crystal; symmetry; system; theory; remark; result
RhAl; Pm-3m; free-standing 0.95 nm diameter [100] nanowire, 16 atoms per repeat, as Al8Rh8, 300 K, current along the wire; PBEsol on rescaled r2SCAN geometries; not checked against measurements; "ballistic Landauer conductance 7.43 G₀; ballistic conductance normalised to cross-sectional area 0.814 ×10¹⁵ S/m²; ballistic conductance per area normalized to the bulk value 1.69; conductivity ratio σ/σ_bulk assuming equal, constant relaxation times 1.42"
amorphous HfO₂ with a surface OH density of 6.7 nm⁻²; -; "Cl atom (in ClF, which has no bond to the surface; bonded to F) of reacted ClF3 (split into ClF (with no bond to the surface) and 2 × F (on Hf)), surface coverage 0.84 nm⁻²"; r2SCAN ΔSCF on r2SCAN+rVV10 geometries; "not checked against measurements; one small patch, and a learned potential made the glass; other products may be lower"; initial-state component of the Cl 2p3/2 binding energy shift with respect to Cl coordinated by 3 F atoms in gaseous ClF₃ -5.68 eV
zinc blende Al₀.₆₇Sc₀.₃₃N doped with 16.7% B on the cation sites; -; 0 GPa, Al₂₄Sc₁₆B₈N₄₈ quasirandom supercell, single configuration; r2SCAN+rVV10; not checked against measurements; lattice constant a 4.457 Å
amorphous Ga-Zn oxide (Ga:Zn = 5:1); -; "O atom (bonded to 2 Ga and 1 Zn; 3.56 Å from the defect) at an O vacancy holding one H (charge -1; as H on metal; the missing O was bonded to 3 Ga; nearest metals Ga at 1.3 Å, Ga at 2.0 Å, Ga at 2.4 Å, Ga at 3.0 Å and Ga at 3.5 Å)"; LAK on r2SCAN geometries; "such values missed their lab check; a learned potential made the glass; metals trap two of the electrons, and in HSE06 such forms are almost never as stable as charge +1"; electric quadrupole coupling constant C_Q of the O-17 nucleus 3.53 MHz
the Σ5 (110)/(7-10)[001] asymmetric tilt grain boundary in fcc Rh; -; -; DFT (r2SCAN); this method missed its lab check; "GB energy 1.605 J/m²; excess volume per unit area 0.37 Å"
a-In-Zn-O (cation ratio In:Zn = 1:5); -; "O atom (neighbours Zn at 1.94 Å (which has 3 O), Zn at 2.00 Å (4 O), Zn at 2.00 Å (4 O), Zn at 2.09 Å (4 O); 2.35 Å from the defect) at an O vacancy (charge +2; the missing O was bonded to 4 Zn; nearest metals Zn at 2.0 Å, Zn at 2.4 Å, Zn at 2.4 Å, Zn at 2.5 Å and Zn at 3.2 Å)"; DFT (r2SCAN); "such values missed their lab check; a learned potential made the glass; includes a lasting rearrangement of the glass"; "electric quadrupole coupling constant C_Q of the O-17 nucleus 2.53 MHz; asymmetry parameter η of the electric field gradient tensor 0.67"
amorphous SiBCN with 8% H (modelled as Si28B24N54C8H10); -; one Ar atom, at one cell's bottleneck, in a ring of 8 Si, 3 B and 11 N atoms, centred 1.98 Å from the nearest atom of the undisturbed glass, closest contact Ar to H 2.27 Å, at the transition state; r2SCAN+rVV10; the glass is a bond-switching model; "Bader effective charge of argon -0.03 e; greatest distance moved by any atom of the glass 0.52 Å; glass strain energy 0.47 eV"
amorphous In-Ga-Zn-O (In:Ga:Zn = 1:3:2); -; "O atom (bonded to 2 Ga and 1 Zn; 2.52 Å from the defect) at interstitial H (charge -1; as H on metal; nearest metals Ga at 1.6 Å, Zn at 1.8 Å, Ga at 3.0 Å, Ga at 3.3 Å and Zn at 3.4 Å)"; LAK on r2SCAN geometries; "such values missed their lab check; a learned potential made the glass; usually not the lowest form at this charge"; electric quadrupole coupling constant C_Q of the O-17 nucleus 4.45 MHz
*CCN → *C2 + *N on NbSi₂(10-12) (Si-terminated); -; -; RPBE//rev-vdW-DF2; the surface itself rearranges; forward activation barrier from the adsorbed reactant 1.13 eV
H-saturated Si(100)-(2×1) dimer surface, one H per dimer atom; -; reaction Si-H* + HfCl4 → Si-HfCl3* + HCl (ligand exchange on a hydrogen-ended surface), 1.18 nm² supercell; RPBE//r2SCAN+rVV10; not checked against measurements; "Ea (relative to the adsorbed state) 1.70 eV; ΔE‡ measured from the infinitely separated reactants 2.22 eV; reverse barrier from the adsorbed products 0.19 eV; ΔE‡_overall, largest rise from any state to a subsequent one, desorption step included 2.22 eV"
cubic cadmium(II) telluride; F-43m, no. 216; Li interstitial at the (111) intrinsic stacking fault, q = +1; HSE06 on r2SCAN geometries; not checked against measurements; "minimum segregation energy over sites in the planar fault, for the side of the polar fault on which the defect has the lower energy, negative if bound to the fault 0.146 eV; dopant segregation energy at the most favorable site near the fault, taken from the side of the polar fault with the lower dopant energy, negative values meaning segregation is favored 0.003 eV"
gas-phase reaction HfCl3(dmp) → HfCl3 + dmp; -; dmp: 3-dimethylaminopropyl; ωB97M-V//PBE0-D3(BJ); not checked against measurements; "bond dissociation enthalpy, ΔH_298 400.1 kJ mol⁻¹; reaction Gibbs free energy at 298 K and 1 bar 335 kJ mol⁻¹; reaction Gibbs free energy at 500 K and 1 bar 291 kJ mol⁻¹; reaction Gibbs free energy at 700 K and 1 bar 248 kJ mol⁻¹"
hydroxylated α-cristobalite SiO₂(101) (4.9 OH/nm², single silanols); -; "etch step (*O)SiF3 + PF3(g) → *OPF2 + SiF4(g) (PF3 breaking the last Si-O back bond; once the site has reacted with 2 HF), cell area 1.63 nm²"; r2SCAN+rVV10; -; outward surface dipole change per cell from before to after the step, with any gas-phase product removed 0.06 e Å
(001) SnF₄; -; reaction Sn(hfac)3* + F* + Hhfac(g) → Sn(hfac)4* + HF(g) at a top Sn atom (originally bonded to 6 F), 1.65 nm² supercell; ωB97M-V//r2SCAN+rVV10; "not checked against measurements; a state may be metastable; crowded by its periodic images"; energy of reaction for ligand uptake 1.08 eV
isolated neutral Ca–Ta atom pair; -; lowest electronic state found, relative to the separated-atom limit; scalar-relativistic ωB97M-V; not checked against measurements; "interaction energy at a separation of 0.3 Å 8335.3 eV; interaction energy at a separation of 0.35 Å 5559.8 eV; interaction energy at a separation of 0.4 Å 3816.3 eV; interaction energy at a separation of 0.45 Å 2666.2 eV; interaction energy at a separation of 0.5 Å 1907.0 eV; interaction energy at a separation of 0.6 Å 1048.2 eV"
asymmetric 75° grain boundary (1 -4 2)/(-1 0 6) in L10 TiAl; -; -; DFT (r2SCAN); without spin, though a magnetic state lies lower; "excess volume per unit area 0.33 Å; min. Al-Al interatomic distance, d_min 2.52 Å; shortest Al–Ti interatomic distance 2.57 Å; min. Ti-Ti interatomic distance, d_min 2.58 Å"
the gas-phase dissociative ionization e⁻ + SeI3 → SeI2⁺ + I + 2 e⁻; -; -; B2GP-PLYP-D3(BJ)//ωB97X-D3(BJ); not checked against measurements; minimum energy thermochemically required for the reaction at 0 K 8.81 eV
amorphous In-Ga-Zn-O (In:Ga:Zn = 5:1:3); -; "In atom (bonded to 5 O; 3.92 Å from the defect) at interstitial H (charge -1; as H on metal; nearest metals In at 2.0 Å, In at 2.1 Å, In at 2.3 Å, Zn at 2.8 Å and Ga at 3.4 Å)"; LAK on r2SCAN geometries; "such values missed their lab check, which had only other elements; a learned potential made the glass; usually not the lowest form at this charge"; QCC C_Q for In-115 -208 MHz
OH-terminated amorphous Al₂O₃ (7.2 OH nm⁻²); -; reaction O-H* + SiMe3(NEt2) → O-SiMe3* + HNEt2 (SiMe3(NEt2) = (diethylamino)trimethylsilane), 1.11 nm² supercell, gas pressure 10 Pa; transition-state theory on rev-vdW-DF2//r2SCAN+rVV10; "this method missed its lab check on sticking probabilities; one patch of a glass that a learned potential made; the slab has a lower form"; "log10 of the net rate per site in s⁻¹ at 150 °C, ignoring competing reactions -4.1; log10 of the net rate per site in s⁻¹ at 250 °C, ignoring competing reactions -4.0; log10 of the net rate per site in s⁻¹ at 350 °C, ignoring competing reactions -4.0; log10 of the net rate per site in s⁻¹ at 450 °C, ignoring competing reactions -3.9"
oxidation of the Ge–H bond in the Ge cluster model Ge(GeH₃)₂(OH)-H by peracetic acid in aqueous solution; -; one-step oxidation, [etchant] = 1 M, 3 extra explicit H2O; ωB97M-V/SMD//B3LYP-D4; this method missed its lab check; "ΔE_elec of the reactant complex vs. separated reactants -42.1 kJ mol⁻¹; electronic energy of the post-reactive complex measured from the reactants at infinite separation -433.9 kJ mol⁻¹"
gaseous ReOCl3; -; name: trichlorooxorhenium; PBE0-D3(BJ)//ωB97X-D3(BJ); not checked against measurements; "vertical ionization potential 9.04 eV; IE_ad 8.82 eV; vertical first electron affinity 2.30 eV; adiabatic electron affinity (EA_a) 2.53 eV; VDE (anion) 2.87 eV"
InGaZnO4; P2/m; Hf on In's site next to a vacancy of Zn, Ga and Zn ordered in rows, charge -1, on the In site with 6 O at 2.17 to 2.23 Å, atom: Hf with 7 O at 1.99 to 2.43 Å, part of the defect; PBEsol ΔSCF on r2SCAN geometries; "such values missed their lab check, which had only other elements; the frozen core may make Hf's shifts 10 to 20% too large"; Hf 4f core-level binding energy shift relative to substitutional Hf on the Ga site in charge state +1 -0.57 eV
(0001) surface of β-Si₃N₄ bearing 6.0 NH₂ and 6.0 NH per square nanometer; -; band of the rock of NH2 bonded to Si (one mode per cell) at the reacting site before the step N-HfCl3* + NH3 → N-HfCl2(NH2)* + HCl (earlier: HfCl4 binds at N-H and loses Cl as HCl), 1.5 nm² surface cell; DFT (PBEsol); "not checked against measurements; less sure, as it couples to atoms that were held"; integrated IR absorption intensity per cell, polarised along the surface normal 4.6 km/mol
elementary step SiHOC(CH₃)(CHC(CH₃)(O))* → acac* + SiH* over the Ni/Si-terminated NiSi(111) slab; -; acac: acetylacetonate; RPBE//rev-vdW-DF2; -; forward activation barrier from the adsorbed reactant 0.52 eV
SiF₃N(CH₃)₂* → SiF₂N(CH₃)₂* + F* step on the Si-terminated IrSi(011) slab (axes b < a < c); -; -; RPBE//rev-vdW-DF2; "the saddle is mainly another motion than the bond's breaking; the reactant is unbound in this method, so this means little"; forward activation barrier from the adsorbed reactant 0.30 eV
interstitial C in a stack of monoclinic ZrO2(010) between TiN(001) electrodes with 5.5 more O per nm²; -; 1.3 Å from the electrode's outer plane at interface 1, 9.2×10¹³ per cm²; LAK; "one site in one model; another form of the defect shifts it differently; only its sign was checked against measurements"; ΔΦe, positive for increasing effective work function -0.25 eV
tetragonal dizirconium silicide; I4/mcm, no. 140; point defect Siᵢ; PBEsol + transition-state theory with r2SCAN vibrations; the same calculation in r2SCAN missed its lab check on diffusion in compounds; log10 Dd ∥ c (defect diffusivity in cm²/s, T = 300 °C) -6.4
the gas-phase reaction ScCp2Me → ScCp2 + Me; -; -; ωB97M-V//PBE0-D3(BJ); not checked against measurements; "bond dissociation enthalpy, ΔH_298 256.7 kJ mol⁻¹; reaction Gibbs free energy at 298 K and 1 bar 208 kJ mol⁻¹; reaction Gibbs free energy at 500 K and 1 bar 176 kJ mol⁻¹; reaction Gibbs free energy at 700 K and 1 bar 144 kJ mol⁻¹"
a-Ga-Zn-O (cation ratio Ga:Zn = 1:2); -; "Zn atom (bonded to 4 O and 1 H; to 5 O without the defect; 1.85 Å from the defect) at an O vacancy holding one H (charge +1; as H on metal; the missing O was bonded to 2 Ga and 1 Zn; nearest metals Ga at 1.8 Å, Zn at 1.9 Å, Zn at 2.5 Å, Ga at 3.2 Å and Zn at 3.6 Å)"; LAK on r2SCAN geometries; "such values missed their lab check; a learned potential made the glass; includes a lasting rearrangement of the glass; the sign means little, as η is near 1"; ⁶⁷Zn C_Q 23.1 MHz
CHNC(CH₃)NCH* dissociation to CHNC(CH₃)NC* + H* on the CoAl(110) surface exposing both Al and Co; -; -; RPBE//rev-vdW-DF2; not checked against measurements; ΔE of reaction with adsorbates at infinite separation -0.74 eV
TlMo3Te3; P63/m; r2SCAN structure; HSE06 + Boltzmann transport with a constant mean free path; "the same calculation in r2SCAN missed its lab check; without dispersion, so weakly bound layers or chains may lie too far apart; its Fermi surface is small, so slight doping could change this greatly; this method found a gap on its coarse mesh, which may be false; so anisotropic that a polycrystal's value can lie far from the mean; numerically unsure, as it hardly conducts in one direction"; nH(295 K) from the magnitude of the mean Hall coefficient 0.0106 ×10²² cm⁻³
cubic IrAl; Pm-3m, no. 221; freestanding (111) thin film (t = 1.12 nm), 13-atomic-layer slab, Al termination on both surfaces, 300 K, current ∥ [10-1]; PBEsol on rescaled r2SCAN geometries; not checked against measurements; "ballistic electrical conductance per unit transverse length 7.53 G₀/nm; ballistic conductance normalised to cross-sectional area 0.520 ×10¹⁵ S/m²; ballistic conductance per area normalized to the bulk value 1.62; conductivity ratio σ/σ_bulk assuming equal, constant relaxation times 1.23"